Simulation summary

Within r2SCAN+rVV10, RuRhIn2 (Fm-3m) is found to have an elastic shear modulus of 91 GPa and an elastic modulus (E) of 234 GPa.
ordered RbGa0.5Al0.5Sn2 (Cc) was studied in DFT-r2SCAN, where its density equals 5.01 g/cm^3, its E_hull (compound itself excluded from the hull) equals 72 meV/atom and its cohesive energy per atom equals 2.79 eV atom⁻¹.
IrPTe (Pbca) was studied in DFT-HSE06, where its calculated smallest direct band-gap energy Eg,dir equals 1.68 eV, its density equals 10.44 g/cm^3 and its E_hull (compound itself excluded from the hull) equals 37 meV/atom.
The (10-10) surface of Ga2Al7As9 (P63cm) was studied in r2SCAN+rVV10, where its ionization potential (IP) equals 5.61 eV.
Within DFT-r2SCAN, Li2GeSe3 (Amm2) is found to have a magnetization M of 0.00 μ_B/atom.
The (211) face of Sn3P4 (P-43m) was studied in DFT-r2SCAN (remark: may be polar), where its E_surf equals 0.55 J/m².
Within Boltzmann equation in PET-MAD, on a structure that the potential relaxed and DFT didn't, In6WO12 (R-3) (temperature: 300) is found to have an average lattice thermal conductivity at room temperature from the Boltzmann transport equation with a machine-learned potential of 2.99 W/m·K, a lattice thermal conductivity along the most conductive direction at room temperature from the Boltzmann transport equation with a machine-learned potential of 3.91 W/m·K, a Boltzmann-transport lattice thermal conductivity κl along the poorest-conducting direction at room temperature from a machine-learned force field of 2.53 W/m·K, a lattice thermal conductivity anisotropy ratio κ_max/κ_min at room temperature (BTE, machine-learned potential) of 1.54, a MLIP-BTE average κ_lat at room temperature with no isotope scattering of 2.99 W/m·K and a phonon ⟨Γ/ω⟩ at room temperature (MLIP, BTE) of 3.95 %.
Be5PtTe6 (P42/mmc) (temperature: 300) was studied in DFT-r2SCAN, where its four-phonon scattering fraction for heat-carrying modes at room temperature from the Boltzmann transport equation with r2SCAN equals 7.1 % and its phonon mean-free-path at a normalised accumulated thermal conductivity of 0.5 at room temperature (Peierls–Boltzmann equation, r²SCAN) equals 96.2 nm.
Within r2SCAN+rVV10, the (021) face of PaTe5 (Cmcm) is found to have an E_surf of 0.25 J/m².
Within r2SCAN+rVV10, the (10-1) surface of MgHf3S6 (C2/m) is found to have an E_vac − EF of 3.86 eV.
ordered WGe0.25Si1.75 (P4mm) was studied in DFT-r2SCAN, where its rms Fermi velocity equals 7.64 10⁵ m/s, its a-axis plasma frequency equals 2.60 eV, its intraband plasma frequency for b-axis polarisation equals 2.60 eV and its Drude plasma frequency for E ∥ c equals 2.85 eV.
Within DFT-r2SCAN, NiSc4N4H (I4/mmm) (remark: the magnetic order is undecided) is found to have a maximum on-site magnetic moment of 0.93 μB, a magnetization of 0.11 T, an absolute DOS spin polarization at EF of 15 % and an E(lowest non-FM order) − E(FM) of 2 meV per magnetic atom.